Relaxed structures from a DFT study of these cases, among others:
- the reaction 1/2 I2(g) → I(surface) on initially bare InP(110), after adsorbing 1.4 I per nm²
- the reaction I(g) → I(surface) on initially bare InP(110), after adsorbing 1.4 I per nm²
- the reaction HI(g) → I(surface) + 1/2 H2(g) on initially bare InP(110), after adsorbing 1.4 I per nm²
- the removal of one surface atom as InI(g) on initially bare InP(110), after adsorbing 1.4 I per nm²
- the removal of one surface atom as In(g) on bare InP(110)
- the reaction 1/2 I2(g) → I(surface) on initially bare InP(110), after adsorbing 2.7 I per nm²
- the reaction I(g) → I(surface) on initially bare InP(110), after adsorbing 2.7 I per nm²
- the reaction HI(g) → I(surface) + 1/2 H2(g) on initially bare InP(110), after adsorbing 2.7 I per nm²

They can include metastable forms and reference structures, such as a clean host or a free molecule. Learned potentials proposed many of the starting structures, and made any amorphous part.

The surface at one coverage (2 I, 30 In and 30 P atoms), relaxed in r2SCAN+rVV10 with the first 24 atoms held:
62
Lattice="12.4857 0 0 0 11.7716 0 0 0 28" pbc="T T F"
P 2.082 1.655 2
P 6.243 1.657 2.001
P 10.404 1.655 2
P 2.081 7.543 2.002
P 6.243 7.545 2.001
P 10.405 7.543 2.002
In 0 0.414 2.65
In 4.163 0.413 2.651
In 8.323 0.413 2.651
In 0 6.3 2.651
In 4.162 6.301 2.651
In 8.323 6.301 2.651
In 2.083 2.927 4.23
In 6.243 2.928 4.231
In 10.403 2.927 4.23
In 2.08 8.813 4.234
In 6.243 8.815 4.232
In 10.406 8.813 4.234
P 0 4.403 4.308
P 4.162 4.407 4.311
P 8.323 4.407 4.311
P 0 10.293 4.313
P 4.161 10.292 4.313
P 8.325 10.292 4.313
P 6.236 1.449 6.327
P 2.076 1.498 6.383
P 10.414 1.494 6.39
In 0.005 5.89 6.391
In 4.152 5.918 6.388
In 8.327 5.921 6.382
P 2.072 7.41 6.399
P 6.24 7.415 6.408
P 10.416 7.4 6.39
In 0.006 11.759 6.412
In 4.131 11.754 6.42
In 8.344 11.768 6.39
In 6.227 3.002 8.328
P 8.337 4.398 8.434
In 10.42 2.931 8.527
P 0.022 4.384 8.453
P 4.143 4.423 8.463
P 0.006 10.295 8.517
P 4.155 10.339 8.523
P 8.322 10.264 8.465
In 2.103 2.88 8.552
In 2.105 8.806 8.581
In 6.198 8.81 8.6
In 10.42 8.786 8.57
In 8.516 0.351 10.122
In 0.01 6.269 10.123
In 8.303 6.25 10.14
In 0.024 0.433 10.175
In 4.178 6.281 10.182
P 6.208 1.429 10.367
In 3.927 0.078 10.586
P 2.048 1.736 10.821
P 10.44 1.721 10.82
P 2.076 7.512 10.8
P 6.26 7.525 10.811
P 10.399 7.488 10.779
I 6.357 3.144 12.128
I 4.331 10.428 12.861

A gas (1 I and 1 In atoms), relaxed in r2SCAN+rVV10:
2
pbc="F F F"
In 0 0.009 -1.383
I 0 -0.009 1.383

The surface at one coverage (4 I, 30 In and 30 P atoms), relaxed in r2SCAN+rVV10 with the first 24 atoms held:
64
Lattice="12.4857 0 0 0 11.7716 0 0 0 28" pbc="T T F"
P 2.082 1.655 2
P 6.243 1.657 2.001
P 10.404 1.655 2
P 2.081 7.543 2.002
P 6.243 7.545 2.001
P 10.405 7.543 2.002
In 0 0.414 2.65
In 4.163 0.413 2.651
In 8.323 0.413 2.651
In 0 6.3 2.651
In 4.162 6.301 2.651
In 8.323 6.301 2.651
In 2.083 2.927 4.23
In 6.243 2.928 4.231
In 10.403 2.927 4.23
In 2.08 8.813 4.234
In 6.243 8.815 4.232
In 10.406 8.813 4.234
P 0 4.403 4.308
P 4.162 4.407 4.311
P 8.323 4.407 4.311
P 0 10.293 4.313
P 4.161 10.292 4.313
P 8.325 10.292 4.313
P 2.106 1.478 6.349
P 2.103 7.304 6.296
In 0.028 0.012 6.426
P 6.241 1.509 6.381
P 10.397 1.464 6.38
In 4.178 5.818 6.428
In 12.456 5.906 6.37
In 8.308 5.955 6.362
P 6.212 7.404 6.399
P 10.408 7.451 6.437
In 4.19 11.754 6.415
In 8.294 11.762 6.429
In 10.305 3.091 8.32
In 2.184 8.782 8.333
P 12.478 4.367 8.417
P 8.198 4.46 8.417
P 4.045 4.308 8.512
P 0.153 10.296 8.508
P 4.218 10.297 8.487
In 1.965 2.728 8.572
In 6.179 2.856 8.57
In 6.302 8.838 8.552
In 10.454 8.891 8.629
P 8.365 10.375 8.551
In 4.3 6.237 10.102
In 12.338 6.229 10.073
In 8.331 6.31 10.125
In 4.121 0.249 10.4
P 2.052 7.388 10.511
P 0.307 11.372 10.46
In 7.929 0.067 10.62
P 1.798 1.222 10.621
P 6.096 1.743 10.821
P 6.266 7.564 10.81
P 10.396 7.553 10.837
I 10.136 2.038 10.938
In 1.444 9.52 11.891
I 4.053 10.306 12.729
I 8.478 10.312 12.782
I 0.14 8.729 14.108

A gas (3 I and 1 P atoms), relaxed in r2SCAN+rVV10:
4
pbc="F F F"
P 0.006 -0.006 -0.793
I 2.221 -0.035 0.282
I -1.08 1.947 0.242
I -1.147 -1.906 0.269

The surface at one coverage (6 I, 30 In and 30 P atoms), relaxed in r2SCAN+rVV10 with the first 24 atoms held:
66
Lattice="12.4857 0 0 0 11.7716 0 0 0 28" pbc="T T F"
P 2.082 1.655 2
P 6.243 1.657 2.001
P 10.404 1.655 2
P 2.081 7.543 2.002
P 6.243 7.545 2.001
P 10.405 7.543 2.002
In 0 0.414 2.65
In 4.163 0.413 2.651
In 8.323 0.413 2.651
In 0 6.3 2.651
In 4.162 6.301 2.651
In 8.323 6.301 2.651
In 2.083 2.927 4.23
In 6.243 2.928 4.231
In 10.403 2.927 4.23
In 2.08 8.813 4.234
In 6.243 8.815 4.232
In 10.406 8.813 4.234
P 0 4.403 4.308
P 4.162 4.407 4.311
P 8.323 4.407 4.311
P 0 10.293 4.313
P 4.161 10.292 4.313
P 8.325 10.292 4.313
P 6.245 1.477 6.349
P 2.091 7.293 6.278
In 0.03 0.007 6.428
P 2.096 1.497 6.369
P 10.401 1.468 6.387
In 4.163 5.826 6.435
In 12.454 5.882 6.402
In 8.315 5.957 6.367
P 6.213 7.397 6.403
P 10.415 7.432 6.414
In 8.321 11.75 6.437
In 4.161 11.763 6.403
In 10.348 3.105 8.317
In 2.163 8.742 8.326
In 6.167 3.024 8.361
P 4.222 10.254 8.431
P 4.002 4.344 8.549
P 12.463 4.44 8.48
P 8.239 4.488 8.452
P 0.148 10.273 8.489
P 8.411 10.305 8.529
In 1.891 2.757 8.593
In 6.312 8.801 8.577
In 10.513 8.777 8.64
In 4.273 6.242 10.21
In 8.356 6.326 10.206
In 3.917 0.103 10.36
P 6.115 1.442 10.379
In 12.372 5.965 10.548
P 2.032 7.398 10.477
P 0.275 11.322 10.451
P 1.711 1.227 10.645
In 8.205 11.72 10.623
P 6.272 7.57 10.84
P 10.427 7.544 10.859
I 10.117 2.043 10.974
In 1.426 9.466 11.895
I 5.988 3.032 12.238
I 0.47 4.385 12.689
I 4.043 10.348 12.754
I 8.359 10.46 12.975
I 0.119 8.866 14.156

The surface at one coverage (6 I, 30 In and 30 P atoms), relaxed in r2SCAN+rVV10 with the first 24 atoms held:
66
Lattice="12.4857 0 0 0 11.7716 0 0 0 28" pbc="T T F"
P 2.082 1.655 2
P 6.243 1.657 2.001
P 10.404 1.655 2
P 2.081 7.543 2.002
P 6.243 7.545 2.001
P 10.405 7.543 2.002
In 0 0.414 2.65
In 4.163 0.413 2.651
In 8.323 0.413 2.651
In 0 6.3 2.651
In 4.162 6.301 2.651
In 8.323 6.301 2.651
In 2.083 2.927 4.23
In 6.243 2.928 4.231
In 10.403 2.927 4.23
In 2.08 8.813 4.234
In 6.243 8.815 4.232
In 10.406 8.813 4.234
P 0 4.403 4.308
P 4.162 4.407 4.311
P 8.323 4.407 4.311
P 0 10.293 4.313
P 4.161 10.292 4.313
P 8.325 10.292 4.313
P 2.081 7.241 6.254
P 6.243 7.243 6.253
P 10.406 7.241 6.253
In 0 0.062 6.43
In 4.162 0.061 6.431
In 8.324 0.061 6.43
P 2.082 1.557 6.424
P 6.243 1.556 6.424
P 10.404 1.556 6.424
In 0 5.797 6.44
In 4.162 5.8 6.444
In 8.324 5.801 6.443
In 2.081 8.773 8.216
In 6.243 8.774 8.216
In 10.405 8.774 8.215
P 0 10.211 8.358
P 4.162 10.21 8.358
P 8.324 10.21 8.357
In 2.082 3.043 8.519
In 6.244 3.043 8.519
In 10.406 3.043 8.518
P 0.001 4.524 8.658
P 4.163 4.524 8.659
P 8.325 4.524 8.659
P 2.081 7.646 10.508
P 6.243 7.646 10.507
P 10.404 7.648 10.507
In -0.001 6.135 10.738
In 4.162 6.134 10.739
In 8.324 6.135 10.739
I 2.084 1.309 10.772
I 6.246 1.308 10.772
I 10.408 1.309 10.772
In -0.001 10.442 10.904
In 4.161 10.439 10.904
In 8.322 10.441 10.904
P 2.079 9.306 11.98
P 6.242 9.306 11.98
P 10.404 9.308 11.98
I 4.166 4.605 12.935
I 8.33 4.605 12.935
I 12.476 4.604 12.934

The surface at one coverage (8 I, 30 In and 30 P atoms), relaxed in r2SCAN+rVV10 with the first 24 atoms held:
68
Lattice="12.4857 0 0 0 11.7716 0 0 0 28" pbc="T T F"
P 2.082 1.655 2
P 6.243 1.657 2.001
P 10.404 1.655 2
P 2.081 7.543 2.002
P 6.243 7.545 2.001
P 10.405 7.543 2.002
In 0 0.414 2.65
In 4.163 0.413 2.651
In 8.323 0.413 2.651
In 0 6.3 2.651
In 4.162 6.301 2.651
In 8.323 6.301 2.651
In 2.083 2.927 4.23
In 6.243 2.928 4.231
In 10.403 2.927 4.23
In 2.08 8.813 4.234
In 6.243 8.815 4.232
In 10.406 8.813 4.234
P 0 4.403 4.308
P 4.162 4.407 4.311
P 8.323 4.407 4.311
P 0 10.293 4.313
P 4.161 10.292 4.313
P 8.325 10.292 4.313
P 10.399 1.355 6.24
P 2.106 1.401 6.285
P 6.217 1.395 6.28
In 0.002 5.944 6.403
In 8.315 5.927 6.435
P 2.095 7.405 6.397
P 6.237 7.41 6.395
P 10.4 7.413 6.402
In 0.018 11.721 6.434
In 4.161 11.682 6.446
In 8.302 11.713 6.434
In 4.172 5.882 6.504
In 6.17 2.947 8.246
In 10.377 2.869 8.209
In 2.163 2.958 8.248
P 12.479 4.29 8.294
P 8.308 4.32 8.378
In 2.044 8.89 8.474
In 6.274 8.898 8.47
In 10.412 8.924 8.456
P 4.168 4.465 8.634
P 4.158 10.335 8.619
P 8.344 10.397 8.616
P 12.475 10.405 8.618
P 2.082 1.582 10.413
P 6.275 1.642 10.432
P 10.417 1.786 10.522
In 4.219 0.136 10.706
In 8.361 0.201 10.704
In 12.43 0.189 10.724
I 1.92 7.187 10.723
I 6.377 7.233 10.723
In 12.314 4.79 10.761
I 10.385 7.258 10.776
In 8.291 4.493 10.932
In 4.371 4.633 11.369
P 2.017 3.401 11.621
P 6.351 3.161 12.027
P 10.441 3.468 11.982
I 4.144 10.326 12.856
I 12.474 10.424 12.912
I 8.332 10.513 12.944
I 4.148 6.053 13.721
I 1.642 2.672 13.9

The surface at one coverage (8 I, 30 In and 30 P atoms), relaxed in r2SCAN+rVV10 with the first 24 atoms held:
68
Lattice="12.4857 0 0 0 11.7716 0 0 0 28" pbc="T T F"
P 2.082 1.655 2
P 6.243 1.657 2.001
P 10.404 1.655 2
P 2.081 7.543 2.002
P 6.243 7.545 2.001
P 10.405 7.543 2.002
In 0 0.414 2.65
In 4.163 0.413 2.651
In 8.323 0.413 2.651
In 0 6.3 2.651
In 4.162 6.301 2.651
In 8.323 6.301 2.651
In 2.083 2.927 4.23
In 6.243 2.928 4.231
In 10.403 2.927 4.23
In 2.08 8.813 4.234
In 6.243 8.815 4.232
In 10.406 8.813 4.234
P 0 4.403 4.308
P 4.162 4.407 4.311
P 8.323 4.407 4.311
P 0 10.293 4.313
P 4.161 10.292 4.313
P 8.325 10.292 4.313
P 2.109 1.402 6.26
P 10.37 1.462 6.33
In 12.462 0.019 6.385
P 6.248 1.498 6.355
In 4.21 5.892 6.392
In 8.284 5.879 6.413
P 10.399 7.343 6.372
P 2.097 7.354 6.38
P 6.243 7.418 6.401
In 4.228 11.734 6.43
In 8.278 11.743 6.43
In 0.009 5.873 6.531
In 2.113 2.866 8.28
In 2.139 8.991 8.314
In 10.341 8.975 8.31
P 4.177 4.348 8.389
P 8.309 4.357 8.437
In 10.364 2.838 8.453
P 8.24 10.334 8.533
P 12.481 10.329 8.453
In 6.245 2.799 8.557
In 6.199 8.773 8.597
P 4.198 10.406 8.584
P 0.015 4.239 8.665
P 2.062 1.49 10.397
In 4.395 5.91 10.35
In 8.035 5.962 10.358
P 10.286 1.348 10.482
I 10.514 7.38 10.645
In 12.418 11.76 10.561
In 8.075 0.039 10.668
In 4.318 0.162 10.727
I 2.014 7.47 10.705
P 6.247 1.748 10.826
P 6.195 7.561 10.847
P 0.184 4.474 10.885
P 1.433 3.002 11.816
In 10.828 3.037 12.242
I 3.849 4.229 12.577
I 8.46 4.572 12.8
I 8.323 10.206 12.823
I 0.031 10.349 12.838
I 4.133 10.373 12.909
I 11.437 2.539 14.797

The surface at one coverage (8 I, 30 In and 30 P atoms), relaxed in r2SCAN+rVV10 with the first 24 atoms held:
68
Lattice="12.4857 0 0 0 11.7716 0 0 0 28" pbc="T T F"
P 2.082 1.655 2
P 6.243 1.657 2.001
P 10.404 1.655 2
P 2.081 7.543 2.002
P 6.243 7.545 2.001
P 10.405 7.543 2.002
In 0 0.414 2.65
In 4.163 0.413 2.651
In 8.323 0.413 2.651
In 0 6.3 2.651
In 4.162 6.301 2.651
In 8.323 6.301 2.651
In 2.083 2.927 4.23
In 6.243 2.928 4.231
In 10.403 2.927 4.23
In 2.08 8.813 4.234
In 6.243 8.815 4.232
In 10.406 8.813 4.234
P 0 4.403 4.308
P 4.162 4.407 4.311
P 8.323 4.407 4.311
P 0 10.293 4.313
P 4.161 10.292 4.313
P 8.325 10.292 4.313
P 2.127 1.387 6.251
P 2.126 7.271 6.252
In 8.283 0.03 6.422
In 12.481 0.029 6.41
P 6.213 1.5 6.379
P 10.402 1.523 6.413
In 4.209 5.79 6.449
In 8.283 5.916 6.421
In 12.481 5.91 6.406
P 6.213 7.386 6.379
P 10.403 7.406 6.414
In 4.208 11.676 6.449
In 2.079 2.754 8.338
In 2.078 8.64 8.337
In 10.379 3.154 8.39
In 10.38 9.039 8.39
P 4.12 4.309 8.513
P 0.143 4.418 8.497
P 8.238 4.477 8.508
P 4.119 10.195 8.513
P 0.143 10.304 8.498
P 8.239 10.362 8.508
In 6.229 2.829 8.576
In 6.228 8.715 8.576
In 4.214 0.124 10.436
P 1.857 1.151 10.385
In 4.214 6.011 10.436
P 1.857 7.037 10.385
P 0.331 5.392 10.487
P 0.332 11.277 10.488
In 7.933 5.886 10.632
In 7.934 11.77 10.632
P 6.114 1.692 10.826
I 10.234 1.831 10.845
P 6.114 7.579 10.826
I 10.234 7.717 10.846
In 1.34 3.332 11.835
In 1.34 9.218 11.835
I 3.915 4.266 12.701
I 3.915 10.152 12.701
I 8.276 4.622 12.988
I 8.276 10.506 12.988
I 0.039 2.809 14.117
I 0.039 8.694 14.117

The surface at one coverage (12 I, 30 In and 30 P atoms), relaxed in r2SCAN+rVV10 with the first 24 atoms held:
72
Lattice="12.4857 0 0 0 11.7716 0 0 0 28" pbc="T T F"
P 2.082 1.655 2
P 6.243 1.657 2.001
P 10.404 1.655 2
P 2.081 7.543 2.002
P 6.243 7.545 2.001
P 10.405 7.543 2.002
In 0 0.414 2.65
In 4.163 0.413 2.651
In 8.323 0.413 2.651
In 0 6.3 2.651
In 4.162 6.301 2.651
In 8.323 6.301 2.651
In 2.083 2.927 4.23
In 6.243 2.928 4.231
In 10.403 2.927 4.23
In 2.08 8.813 4.234
In 6.243 8.815 4.232
In 10.406 8.813 4.234
P 0 4.403 4.308
P 4.162 4.407 4.311
P 8.323 4.407 4.311
P 0 10.293 4.313
P 4.161 10.292 4.313
P 8.325 10.292 4.313
P 2.082 1.434 6.294
P 6.243 1.433 6.293
P 10.405 1.434 6.293
P 2.08 7.344 6.345
P 6.243 7.346 6.344
P 10.405 7.344 6.345
In 0.001 11.744 6.422
In 4.162 11.743 6.422
In 8.324 11.743 6.422
In 0 5.862 6.485
In 4.162 5.865 6.488
In 8.323 5.865 6.488
In 2.082 2.956 8.287
In 6.244 2.956 8.286
In 10.405 2.956 8.286
In 2.082 8.858 8.367
In 6.244 8.858 8.367
In 10.406 8.858 8.367
P 0.001 10.321 8.52
P 4.162 10.321 8.52
P 8.325 10.321 8.52
P 0.001 4.395 8.593
P 4.163 4.395 8.594
P 8.324 4.395 8.594
P 2.082 1.454 10.371
P 6.243 1.453 10.371
P 10.405 1.454 10.371
I 2.082 7.276 10.638
I 6.244 7.275 10.637
I 10.406 7.276 10.638
In 0.001 11.758 10.668
In 4.162 11.757 10.668
In 8.324 11.757 10.668
In 0.001 4.756 11.222
In 4.163 4.756 11.223
In 8.324 4.756 11.223
P 2.082 3.176 11.689
P 6.244 3.176 11.689
P 10.406 3.176 11.689
I 0.001 10.248 12.865
I 4.163 10.248 12.865
I 8.326 10.248 12.865
I 0.003 5.961 13.667
I 4.164 5.963 13.667
I 8.325 5.967 13.665
I 2.083 2.328 13.946
I 6.245 2.326 13.946
I 10.408 2.327 13.945

The surface at one coverage (12 I, 30 In and 30 P atoms), relaxed in r2SCAN+rVV10 with the first 24 atoms held:
72
Lattice="12.4857 0 0 0 11.7716 0 0 0 28" pbc="T T F"
P 2.082 1.655 2
P 6.243 1.657 2.001
P 10.404 1.655 2
P 2.081 7.543 2.002
P 6.243 7.545 2.001
P 10.405 7.543 2.002
In 0 0.414 2.65
In 4.163 0.413 2.651
In 8.323 0.413 2.651
In 0 6.3 2.651
In 4.162 6.301 2.651
In 8.323 6.301 2.651
In 2.083 2.927 4.23
In 6.243 2.928 4.231
In 10.403 2.927 4.23
In 2.08 8.813 4.234
In 6.243 8.815 4.232
In 10.406 8.813 4.234
P 0 4.403 4.308
P 4.162 4.407 4.311
P 8.323 4.407 4.311
P 0 10.293 4.313
P 4.161 10.292 4.313
P 8.325 10.292 4.313
P 2.101 1.376 6.22
P 10.383 1.381 6.236
P 6.248 1.501 6.358
P 2.08 7.325 6.357
P 6.253 7.386 6.365
P 10.399 7.351 6.369
In 0 11.741 6.409
In 4.21 11.749 6.412
In 8.279 11.735 6.432
In 12.479 5.85 6.535
In 4.188 5.871 6.478
In 8.312 5.869 6.483
In 2.169 2.846 8.214
In 10.322 2.838 8.245
In 2.084 8.887 8.333
In 10.348 8.954 8.326
In 6.247 2.969 8.44
In 6.258 8.903 8.411
P 0.006 4.166 8.541
P 4.152 10.339 8.513
P 12.482 10.329 8.497
P 4.144 4.402 8.57
P 8.347 4.4 8.595
P 8.304 10.428 8.616
P 2.092 1.539 10.365
P 10.493 1.544 10.412
P 6.234 1.38 10.458
I 6.21 7.155 10.523
In 0.057 0.032 10.607
I 10.641 7.417 10.636
In 4.102 11.742 10.676
P 0.034 4.384 10.806
I 2.032 7.536 10.763
In 8.43 0.127 10.852
In 9.03 5.039 11.047
In 3.523 5.014 11.058
P 1.708 3.261 11.693
P 10.846 3.286 11.717
I 5.776 3.051 12.223
I 8.174 9.8 12.629
I 12.334 10.517 12.936
I 4.112 10.471 13.008
I 4.148 5.837 13.631
I 8.358 5.832 13.562
I 8.993 1.744 14.284
In 8.479 11.043 15.3
I 10.474 9.597 16.334
I 6.125 10.797 16.53

The surface at one coverage (16 I, 30 In and 30 P atoms), relaxed in r2SCAN+rVV10 with the first 24 atoms held:
76
Lattice="12.4857 0 0 0 11.7716 0 0 0 28" pbc="T T F"
P 2.082 1.655 2
P 6.243 1.657 2.001
P 10.404 1.655 2
P 2.081 7.543 2.002
P 6.243 7.545 2.001
P 10.405 7.543 2.002
In 0 0.414 2.65
In 4.163 0.413 2.651
In 8.323 0.413 2.651
In 0 6.3 2.651
In 4.162 6.301 2.651
In 8.323 6.301 2.651
In 2.083 2.927 4.23
In 6.243 2.928 4.231
In 10.403 2.927 4.23
In 2.08 8.813 4.234
In 6.243 8.815 4.232
In 10.406 8.813 4.234
P 0 4.403 4.308
P 4.162 4.407 4.311
P 8.323 4.407 4.311
P 0 10.293 4.313
P 4.161 10.292 4.313
P 8.325 10.292 4.313
In 4.239 0.08 6.344
In 8.29 0.093 6.343
In 4.194 5.906 6.33
In 8.32 5.988 6.267
In 12.477 5.95 6.288
In 12.449 0.063 6.353
P 2.093 1.485 6.356
P 10.39 1.553 6.398
P 6.227 7.434 6.449
P 6.253 1.621 6.507
P 2.096 7.38 6.488
P 10.415 7.43 6.469
P 8.266 4.458 8.242
P 12.47 4.392 8.292
In 2.151 3.059 8.354
P 4.319 4.371 8.373
In 10.347 2.968 8.588
I 4.145 10.3 8.631
I 8.308 10.301 8.633
I 12.459 10.286 8.633
In 6.353 2.721 9.004
In 2.012 7.554 9.099
In 6.207 7.64 9.057
In 10.372 7.557 9.082
P 12.437 6.014 9.746
P 4.135 6.09 9.708
P 8.262 6.115 9.66
P 10.117 1.528 10.596
I 2.053 1.625 10.704
In 8.049 2.725 11.443
I 2.021 8.932 11.549
I 6.217 9.009 11.538
I 10.437 8.864 11.563
P 8.171 5.363 11.71
P 12.421 5.222 11.789
P 4.11 5.579 11.818
In 11.719 2.591 12.229
P 5.401 0.96 12.391
In 4.278 3.198 12.806
In 10.314 6.231 13.049
In 6.195 6.547 13.144
In 1.956 6.367 13.164
P 7.139 1.605 13.566
I 8.501 11.322 13.603
I 0.051 0.368 13.663
I 4.123 11.504 14.142
I 2.078 3.673 14.537
I 10.274 3.694 14.545
I 12.374 7.417 14.911
I 8.345 7.558 14.859
I 3.959 7.671 14.904
I 6.016 4.294 14.965

The surface at one coverage (18 I, 30 In and 30 P atoms), relaxed in r2SCAN+rVV10 with the first 24 atoms held:
78
Lattice="12.4857 0 0 0 11.7716 0 0 0 28" pbc="T T F"
P 2.082 1.655 2
P 6.243 1.657 2.001
P 10.404 1.655 2
P 2.081 7.543 2.002
P 6.243 7.545 2.001
P 10.405 7.543 2.002
In 0 0.414 2.65
In 4.163 0.413 2.651
In 8.323 0.413 2.651
In 0 6.3 2.651
In 4.162 6.301 2.651
In 8.323 6.301 2.651
In 2.083 2.927 4.23
In 6.243 2.928 4.231
In 10.403 2.927 4.23
In 2.08 8.813 4.234
In 6.243 8.815 4.232
In 10.406 8.813 4.234
P 0 4.403 4.308
P 4.162 4.407 4.311
P 8.323 4.407 4.311
P 0 10.293 4.313
P 4.161 10.292 4.313
P 8.325 10.292 4.313
In 4.177 0.054 6.341
In 8.324 0.059 6.344
In 12.484 0.054 6.342
In 4.171 5.951 6.311
In 8.318 5.967 6.312
In 12.479 5.958 6.301
P 2.087 1.521 6.392
P 6.247 1.545 6.414
P 10.406 1.536 6.405
P 2.082 7.403 6.496
P 6.234 7.429 6.471
P 10.408 7.425 6.466
P 0.011 4.454 8.396
P 4.172 4.463 8.417
P 8.332 4.5 8.421
In 2.095 2.996 8.466
In 6.265 3.015 8.511
In 10.407 3.02 8.488
I 12.451 10.243 8.593
I 4.188 10.272 8.608
I 8.319 10.324 8.639
In 2.047 7.552 9.118
In 6.233 7.588 9.11
In 10.341 7.602 9.107
P 4.136 6.117 9.858
P 8.296 6.13 9.895
P 12.452 6.076 9.855
I 1.991 1.393 10.691
I 6.22 1.506 10.838
I 10.477 1.61 10.846
I 2.12 9.073 11.51
I 6.28 8.954 11.602
I 10.415 9.036 11.579
P 8.381 5.277 11.884
P 4.126 5.408 11.9
P 0.044 5.499 11.973
In 8.275 2.787 13.047
In 3.989 2.758 13.068
In 6.281 6.365 13.106
In 0.076 3.149 13.218
In 2.158 6.634 13.202
In 10.371 6.554 13.153
I 8.923 0.214 14.018
P 0.396 0.686 14.035
P 3.094 10.849 14.219
I 5.483 11.355 14.538
P 2.496 0.999 14.66
I 0.014 7.952 14.838
I 8.326 7.668 14.919
I 6.198 3.886 14.988
I 10.407 4.117 14.97
I 4.293 7.564 15.014
I 1.949 4.404 15.16
I 12.091 0.9 16.358

The surface at one coverage (18 I, 30 In and 30 P atoms), relaxed in r2SCAN+rVV10 with the first 24 atoms held:
78
Lattice="12.4857 0 0 0 11.7716 0 0 0 28" pbc="T T F"
P 2.082 1.655 2
P 6.243 1.657 2.001
P 10.404 1.655 2
P 2.081 7.543 2.002
P 6.243 7.545 2.001
P 10.405 7.543 2.002
In 0 0.414 2.65
In 4.163 0.413 2.651
In 8.323 0.413 2.651
In 0 6.3 2.651
In 4.162 6.301 2.651
In 8.323 6.301 2.651
In 2.083 2.927 4.23
In 6.243 2.928 4.231
In 10.403 2.927 4.23
In 2.08 8.813 4.234
In 6.243 8.815 4.232
In 10.406 8.813 4.234
P 0 4.403 4.308
P 4.162 4.407 4.311
P 8.323 4.407 4.311
P 0 10.293 4.313
P 4.161 10.292 4.313
P 8.325 10.292 4.313
In 0.014 0.093 6.312
In 4.137 0.1 6.301
In 8.35 0.078 6.328
In 0.007 5.929 6.335
In 4.153 5.946 6.327
In 8.368 5.974 6.291
P 6.246 1.536 6.383
P 2.079 1.585 6.433
P 10.418 1.572 6.464
P 2.081 7.412 6.457
P 6.262 7.387 6.472
P 10.438 7.429 6.46
In 6.222 3.155 8.336
P 8.352 4.527 8.435
P 0.033 4.527 8.529
P 4.103 4.54 8.509
I 4.271 10.145 8.483
In 2.072 2.979 8.613
In 10.431 3.056 8.569
I 8.378 10.277 8.611
I 12.442 10.263 8.583
In 6.16 7.655 9.102
In 2.037 7.8 9.073
In 10.334 7.757 9.107
P 8.259 6.19 9.842
P 4.07 6.228 9.92
P 0.004 6.278 9.851
I 2.33 0.973 10.468
I 6.244 1.467 10.522
I 10.205 1.641 11.014
I 6.331 9.116 11.572
I 2.144 9.293 11.602
P 0.959 3.664 11.69
I 10.5 9.052 11.708
P 8.384 5.6 11.926
P 0.316 5.716 11.968
P 4.322 5.714 12.02
In 7.977 3.111 12.439
In 3.415 3.377 12.809
In 10.573 6.554 13.27
In 2.32 6.997 13.277
In 6.393 6.772 13.356
P 4.867 1.252 13.477
In 0.073 2.696 13.839
I 8.022 11.473 13.994
I 0.046 0.057 14.306
P 6.836 1.91 14.375
I 10.183 3.829 14.852
I 4.271 8.265 14.998
I 0.138 7.739 15.135
I 8.579 7.767 15.091
I 5.959 4.695 15.266
I 2.038 4.115 15.417
I 4.02 0.687 15.721
